## B2C2Mg [Pnnm, #58]
diffusion Monte Carlo on cohesion (with LDA's fixed nodes) results
cohesive energy E_coh from diffusion quantum Monte Carlo: 5.96 eV atom⁻¹

## chalcopyrite CuAlSe2 [I-42d]
r²SCAN+rVV10 results
net magnetization: 0.00 μ_B/atom

## CaMgSn2O6 [P4/mmm]
r2SCAN results
crystallographic density Dx: 5.16 g/cm^3
energy relative to competing phases: 422 meV atom⁻¹
cohesive energy: 4.70 eV atom⁻¹

## CaSn4Te5 [I4/mmm]
HSE06 results
computed minimum direct band gap: 0.53 eV

## Sr3Zr2O7 [Cmcm]
HSE06 results
computed minimum direct band gap: 5.16 eV

## CrIrO4 [Cmmm]
r2SCAN results
incompressibility: 257 GPa

## FeMg2NdO6 [Pc, #7]
r²SCAN+U results
V/N: 10.6 Å^3/atom

## AlFe5Mn2 [P4/mmm, #123], double counting: fixed, bands: pbesol, kelvin: 600
PBEsol+DMFT at 600 K with a fixed double counting results
percentage of magnetic-ion-derived states at the poorer edge of the DMFT gap Eg, reported as 0 if Eg is zero or set by a wide band: 0.00 %
average long-lived magnetic moment of the Mn atoms from DMFT: 2.28 Bohr magnetons

## As2GeMg [I-42d, #122]
AMSET (on r²SCAN's bands) results
electron mobility (μe) of the cell's absorber: 2224.6 cm²/(V s)
hole mobility in the cell: 381.1 cm²/(V s)

## KScTe2 [R-3m, #166]
r2SCAN results
incompressibility: 33 GPa

## Mo2O5 [I-4]
r²SCAN+U results
ΔHf: -1.91 eV atom⁻¹

## MgO7V3 [Pnma, #62]
r²SCAN+U results
V/N: 12.0 Å^3/atom

## Cr2Ni9Ti(113) surface [P4/mmm, #123]
PBEsol results
E_surf: 2.43 J m⁻²

## ordered Sr0.5Ca0.5Al2O4 [P21, #4]
diffusion Monte Carlo on cohesion (with LDA's fixed nodes) results
cohesive energy E_coh from diffusion quantum Monte Carlo: 6.21 eV atom⁻¹

## Mn3(AsO4)2 [P21/c]
r²SCAN+U results
crystallographic density Dx: 4.32 g/cm^3
energy relative to competing phases: -17 meV atom⁻¹

## GeRb2S3 [C2/m, #12]
r²SCAN+rVV10 results
crystallographic density Dx: 3.14 g/cm^3
energy relative to competing phases: -28 meV atom⁻¹
cohesive energy: 3.62 eV atom⁻¹

## C9H11O2N3S [Cc, #9]
r²SCAN+D4 results
net magnetization: 0.00 μ_B/atom

## CuMn2O4(110) surface [I41/amd, #141]
r2SCAN results
E_surf: 0.56 J m⁻²

## Mn6Co5Ge [Pmmm], double counting: fixed, bands: r2scan, kelvin: 600
r²SCAN+DMFT at 600 K with a fixed double counting, paramagnetic results
PM-state E_gap (DMFT): 0.0 eV
largest screened local moment along one axis from paramagnetic DMFT: 3.34 Bohr magnetons
largest equal-time local moment ⟨m_z²⟩^(1/2) from dynamical mean-field theory (DMFT): 3.54 Bohr magnetons

## BeAl2SiN4 [I-4]
r²SCAN+rVV10 results
V/N: 9.3 Å^3/atom

## Mg3S2Se [P-3m1, #164]
HSE06 results
computed minimum direct band gap: 3.83 eV

## CdLaTl [P63/mmc, #194]
r2SCAN results
V/N: 28.4 Å^3/atom

## Mo3Mn3C [Fd-3m]
r2SCAN results
V/N: 12.9 Å^3/atom

## Sc3MgIn4 [I4/mmm]
r2SCAN results
V/N: 22.1 Å^3/atom